monoclinic Ca2TiReO6 (space group #14) | DFT-HSE06 | net magnetic moment μ 0.00 μ_B/atom
Rb3OI (space group Pm-3m) | DFT-r2SCAN | net magnetic moment μ 0.00 μ_B/atom
orthorhombic Cs2CuGaI6 (space group #44) | r2SCAN+rVV10 | net magnetic moment μ 0.00 μ_B/atom
SrRu2O4 (space group I4/mmm) | DFT-r2SCAN | net magnetic moment μ 0.00 μ_B/atom
tetragonal Nb5MoSb2 (space group #115) | DFT-r2SCAN | net magnetic moment μ 0.00 μ_B/atom
ZnB2O4 (space group R-3) | DFT-HSE06 | net magnetic moment μ 0.00 μ_B/atom
trigonal NaCaNdF6 (space group #143) | r2SCAN0 (remark: 4f moments left out) | net magnetic moment μ 0.00 μ_B/atom
cubic YbVO2 (space group #227) | DFT-r2SCAN | net magnetic moment μ 0.00 μ_B/atom
SrCo2NbN3 (space group P1) | DFT-r2SCAN | net magnetic moment μ 0.28 μ_B/atom
FeTa3O6F6 (space group P21/c) | r2SCAN+U+rVV10 (remark: the magnetic order is undecided) | net magnetic moment μ 0.00 μ_B/atom
orthorhombic ordered Co2Ge0.5Si0.5 (space group #33) | DFT-PBEsol | net magnetic moment μ 0.33 μ_B/atom
hexagonal Al2Mo3N6 (space group #193) | DFT-r2SCAN | net magnetic moment μ 0.00 μ_B/atom
triclinic TeSO6 (space group #2) | r2SCAN+U+rVV10 | net magnetic moment μ 0.00 μ_B/atom
orthorhombic Co2HfSnO6 (space group #31) | r2SCAN+U+rVV10 | net magnetic moment μ 0.00 μ_B/atom
monoclinic GeSi2N4 (space group #11) | r2SCAN+rVV10 | net magnetic moment μ 0.00 μ_B/atom
orthorhombic V2AuGe (space group #59) | DFT-r2SCAN | net magnetic moment μ 0.00 μ_B/atom